Computed values

non-crystalline In-Ga oxide of metal composition In:Ga = 1:1, In atom (bonded to 4 O; to 5 O without the defect; 3.89 Å from the defect) at an O vacancy with one H 3.3 Å away (charge -1; as H on metal; the missing O was bonded to 1 In and 2 Ga; the metals nearest to the vacant site are In at 1.5 Å, Ga at 1.7 Å, Ga at 2.7 Å, Ga at 3.5 Å and In at 3.7 Å) by r²SCAN (remark: such values missed their lab check, which had only other elements; a learned potential made the glass; metals trap two of the electrons, and in HSE06 such forms are almost never as stable as charge +1) => ¹¹⁵In C_Q 267 MHz, quadrupolar asymmetry parameter ηQ 0.41
non-crystalline In-Ga oxide of metal composition In:Ga = 2:1, In atom (bonded to 5 O at 2.09 to 2.21 Å), defect-free quenched configuration #3 by r²SCAN (remark: such values missed their lab check, which had only other elements; a learned potential made the glass) => ¹¹⁵In C_Q 208 MHz, quadrupolar asymmetry parameter ηQ 0.81
a-InGaZnO (In:Ga:Zn = 2:1:2), In atom (bonded to 4 O at 2.04 to 2.15 Å), defect-free quenched configuration #7 by HSE06 on r2SCAN geometries (remark: such values missed their lab check, which had only other elements; a learned potential made the glass) => ¹¹⁵In C_Q 275 MHz
non-crystalline In-Zn oxide of metal composition In:Zn = 2:1, In atom (bonded to 5 O; 3.47 Å from the defect) at an O vacancy holding one H (charge +1; as H on metal; the missing O was bonded to 3 In; nearest metals In at 2.0 Å, In at 2.3 Å, In at 3.4 Å, In at 3.6 Å and In at 3.8 Å) by LAK on r2SCAN geometries (remark: such values missed their lab check, which had only other elements; a learned potential made the glass) => ¹¹⁵In C_Q -203 MHz
amorphous In-Ga-Zn oxide (In:Ga:Zn = 3:1:1), In atom (bonded to 4 O and 1 H; to 5 O without the defect; 1.77 Å from the defect) at an O vacancy holding one H (charge -1; as H on metal; the missing O was bonded to 2 In and 2 Zn; nearest metals Zn at 1.7 Å, In at 1.9 Å, Zn at 2.2 Å, In at 2.4 Å and Zn at 3.3 Å) by LAK on r2SCAN geometries (remark: such values missed their lab check, which had only other elements; a learned potential made the glass; it may ionize in a larger cell; metals trap two of the electrons, and in HSE06 such forms are almost never as stable as charge +1) => ¹¹⁵In C_Q 217 MHz
a-InGaZnO (In:Ga:Zn = 5:1:3), In atom (bonded to 5 O; 3.91 Å from the defect) at an O vacancy (charge 0; the missing O was bonded to 2 In and 2 Zn; nearest metals Zn at 1.6 Å, Zn at 1.7 Å, In at 2.0 Å, In at 2.3 Å and Ga at 3.3 Å) by HSE06 on r2SCAN geometries (remark: such values missed their lab check, which had only other elements; a learned potential made the glass; the structure isn't a minimum in HSE06) => ¹¹⁵In C_Q 248 MHz
amorphous form of InGaZnO4, In atom (bonded to 6 O; 3.71 Å from the defect) at an O vacancy with one H 2.3 Å away (charge +1; as H on metal; the missing O was bonded to 1 In, 1 Ga and 2 Zn; the metals nearest to the vacant site are Ga at 2.0 Å, Zn at 2.2 Å, Zn at 2.4 Å, In at 3.0 Å and Ga at 3.1 Å) by r²SCAN (remark: such values missed their lab check, which had only other elements; a learned potential made the glass) => ¹¹⁵In C_Q -154 MHz, quadrupolar asymmetry parameter ηQ 0.34
non-crystalline In-Ga oxide of metal composition In:Ga = 1:5, In atom (bonded to 5 O at 2.04 to 2.23 Å), defect-free quenched configuration #5 by r²SCAN (remark: such values missed their lab check, which had only other elements; a learned potential made the glass) => ¹¹⁵In C_Q 316 MHz, quadrupolar asymmetry parameter ηQ 0.78
a-InGaZnO (In:Ga:Zn = 2:1:3), In atom (with a share of the trapped electrons; neighbours O at 2.12, 2.18 and 2.23 Å; nearest metal In at 3.05 Å; 3.04 Å from the defect) at an O vacancy holding one H (charge -1; as H on metal; the missing O was bonded to 2 In and 2 Zn; nearest metals Zn at 1.8 Å, Zn at 1.9 Å, In at 2.4 Å, In at 3.1 Å and Zn at 3.5 Å) by LAK on r2SCAN geometries (remark: such values missed their lab check, which had only other elements; a learned potential made the glass; the structure isn't a minimum in HSE06; it may ionize in a larger cell; metals trap two of the electrons, and in HSE06 such forms are almost never as stable as charge +1) => ¹¹⁵In C_Q 323 MHz, quadrupolar asymmetry parameter ηQ 0.34
non-crystalline In-Zn oxide of metal composition In:Zn = 1:5, In atom (bonded to 4 O; 3.35 Å from the defect) at an O vacancy holding one H (charge +1; as H on metal; the missing O was bonded to 2 In and 1 Zn; nearest metals Zn at 2.0 Å, In at 2.1 Å, In at 2.5 Å, Zn at 2.8 Å and Zn at 3.2 Å) by r²SCAN (remark: such values missed their lab check, which had only other elements; a learned potential made the glass) => ¹¹⁵In C_Q 200 MHz, quadrupolar asymmetry parameter ηQ 0.51
non-crystalline In-Zn oxide of metal composition In:Zn = 5:1, In atom (bonded to 6 O at 2.04 to 2.39 Å), defect-free quenched configuration #5 by HSE06 on r2SCAN geometries (remark: such values missed their lab check, which had only other elements; a learned potential made the glass) => ¹¹⁵In C_Q -342 MHz
a-InGaZnO (In:Ga:Zn = 1:1:4), In atom (bonded to 5 O; 3.66 Å from the defect) at an O vacancy with one H 2.9 Å away (charge -1; as H on metal; the missing O was bonded to 4 Zn; the metals nearest to the vacant site are Zn at 1.1 Å, Zn at 1.6 Å, Zn at 2.2 Å, Zn at 3.2 Å and Zn at 3.3 Å) by LAK on r2SCAN geometries (remark: such values missed their lab check, which had only other elements; a learned potential made the glass; metals trap two of the electrons, and in HSE06 such forms are almost never as stable as charge +1; includes a lasting rearrangement of the glass) => ¹¹⁵In C_Q -239 MHz